With LDA, we obtain for YAg2Au2In (Imm2) a mean nearest-neighbour (NN) distance of gold for a coordination number of 6 of 2.731 Å.
Calculations on antifluorite Li2Se (Fm-3m) with SCAN yield a calculated VBM–CBM gap of 3.46 eV.
With PBEsol, we obtain for the CsSrBr<sub>3</sub> (001) surface (Pnma) (4.0 Å film) a calculated VBM–CBM gap of 3.86 eV.
With PET-OMAD-S (machine-learned potential), we obtain for the point defect Zr<sub>Hf</sub><sup>0</sup> in HfZrC<sub>2</sub> (R-3m) (28-atom cell, from the pure elements) an energy of formation of 0.16 eV.
Calculations on the HfPtSi<sub>2</sub> (010) surface (Pmc2<sub>1</sub>) (6.8 Å film) with LDA yield a work function φ of 3.64 eV.
With HSE06@PBE, we obtain for a (110)-oriented film of NaI (about 11 Å thick) a calculated VBM–CBM gap of 4.10 eV.
Calculations on In<sub>3</sub>Al<sub>2</sub>As<sub>5</sub> (Imm2) with SevenNet-0 (machine-learned potential) yield a K<sub>0</sub> of 50 GPa.
Calculations on the SnSi<sub>2</sub>CGe<sub>2</sub> (100) surface (Imm2) (7.7 Å film) with PBE yield a γ<sub>surf</sub> of 1.05 J m⁻².
With PBE+D3(BJ), we obtain for a 2D sheet of Ti<sub>3</sub>SnS<sub>8</sub> (P-3m1) (1 layer) (remark: doubtful) a DOS near E<sub>F</sub> (about ±0.2 eV) of 0.072 states/eV per atom.
With PET-OMAD-S (machine-learned potential), we obtain for Tl<sub>4</sub>Ga<sub>4</sub>Se<sub>2</sub>TeS<sub>5</sub> (Pm) a cell volume per atom of 24.6 Å3/atom.
With PBEsol, we obtain for Ga<sub>2</sub>Al<sub>6</sub>SiN<sub>7</sub> (Pm) (far pair) a d<sub>min</sub>(Si–Si) of 4.635 Å.
Calculations on LaAg<sub>2</sub>In (Fm-3m) with SCAN yield a DOS near E<sub>F</sub> (about ±0.4 eV) of 0.399 states/eV per atom.